Computed values

HoAu2 [I4/mmm], (001) surface, 9.0 Å film | PBEsol+SOC | net magnetization 1.14 μB per atom
NpRu2Si2 (100) surface [I4/mmm], 8.2 Å film | r2SCAN meta-GGA | net magnetization 0.78 μB per atom
Fe2P [Pnma], (001) surface, 12.9 Å film | r2SCAN meta-GGA | net magnetization 1.05 μB per atom
Co4Ga3Mg (11-20) surface [R-3m], 4.0 Å film | HSE06 hybrid DFT | net magnetization 0.93 μB per atom
Ni7Pt3 [Pmm2] | GGA-PBEsol | net magnetization 0.53 μB per atom
Li2Te3U (010) surface [C2/m], 12.7 Å film | GGA-PBEsol | net magnetization 0.33 μB per atom
CoFe (010) surface [Cmme], 7.9 Å film | DFT-LDA | net magnetization 2.13 μB per atom
Br4KOOs [C2/m] | r2SCAN+D3(BJ) | net magnetization 0.14 μB per atom
Co3Ni3Pt (0001) surface [P6_3/m], 4.1 Å film | GGA-PBEsol | net magnetization 1.17 μB per atom
MnNi5Zn6 [Immm] | HSE06 hybrid DFT | net magnetization 0.32 μB per atom
CrMo3Fe16Rh4 [P-43m] | GGA-PBEsol (remark: doubtful) | net magnetization 0.95 μB per atom
CeMg (110) surface [Pm-3m], 8.0 Å film | GGA-PBEsol (remark: doubtful) | net magnetization 0.56 μB per atom
tetragonal Heusler FeRh2Sn (100) surface, 4.1 Å film | PBEsol+SOC | net magnetization 1.00 μB per atom
Au5InMn [P4/mmm] | DFT-LDA | net magnetization 0.61 μB per atom
plutonium oxychloride (100) surface [P4/nmm], 5.9 Å film | GGA-PBEsol | net magnetization 1.67 μB per atom
PbFe2SnO6 [Pmn21], (110) surface, 8.9 Å film | r2SCAN meta-GGA (remark: not the ground state) | net magnetization 0.90 μB per atom